First-principles data

## Fe2CoPtNi2 (P4mm), (110) plane strained biaxially by -2.4%
HISS results
remark: doubtful: it relaxed to a cell whose proportions differ from the given one's by over 8%
magnetic moment: 1.8 μB per atom

## Ti2Te3 (R-3m)
rev-vdW-DF2 results
magnetic moment: 0.3 μB per atom

## CrW3Sb8 (P422)
PBEsol results
remark: not the ground state
magnetic moment: 0.2 μB per atom

## MnRuNiAl (F-43m), uniaxial [001] strain of +1.5%
r2SCAN+rVV10 results
magnetic moment: 1.0 μB per atom

## TiVCo2P2 (P-4m2)
r2SCAN results
magnetic moment: 0.2 μB per atom

## TiFeNiAl (F-43m), under biaxial strain of +4.5% in the (001) plane, other dimensions fixed
WC results
magnetic moment: 0.2 μB per atom

## TiV2Co6Sn3 (Immm), at 4 GPa
PBEsol results
magnetic moment: 0.6 μB per atom

## Mg2NiO3 (Immm), -1% uniaxial strain along [100]
r2SCAN+rVV10 results
magnetic moment: 0.0 μB per atom

## Ni3Zn (P4/mmm)
r2SCAN+SOC results
magnetic moment: 0.4 μB per atom

## V2Pd5Rh (I4/mmm)
r2SCAN results
remark: doubtful
magnetic moment: 0.2 μB per atom

## L10 MnPd (P4/mmm)
HISS results
magnetic moment: 0.0 μB per atom

## PdNiBr6 (R-3)
PBEsol results
remark: not the ground state
magnetic moment: 0.1 μB per atom

## Ti2Te (P6_3/mmc), fixed Pt2Te cell
HSE06 results
magnetic moment: 0.7 μB per atom

## TaFeNi2 (I4/mmm)
PBEsol results
magnetic moment: 0.4 μB per atom

## L11 CuNi
r2SCAN results
remark: doubtful
magnetic moment: 0.2 μB per atom

## RbNiPF6 (P3)
optPBE-vdW results
magnetic moment: 0.2 μB per atom

## BeMn2O3 (Imm2)
PBEsol+SOC results
remark: not the ground state
magnetic moment: 1.7 μB per atom

## CoCd3O4 (Pmmm)
r2SCAN results
magnetic moment: 0.0 μB per atom

## dicobalt boride (Co2B) (I4/mcm)
LDA results
magnetic moment: 0.6 μB per atom
experiment: saturation moment per atom = 0.507 μB (printed per 3d atom)

## CoNiAg (I4mm)
GAM results
magnetic moment: 0.8 μB per atom

## Mn2NiPt9 (P-3m1), (0001) plane strained biaxially by +0.8%
HSE06 results
magnetic moment: 1.0 μB per atom

## chromium diselenide (CrSe2) (Pa-3)
PBEsol results
magnetic moment: 0.7 μB per atom

## Fe2As2O7 (C2/m)
rMS-RPBEl results
magnetic moment: 0.7 μB per atom

## NbCo2Cu (Fm-3m), on the lattice of NbCo2Al
LDA results
magnetic moment: 0.0 μB per atom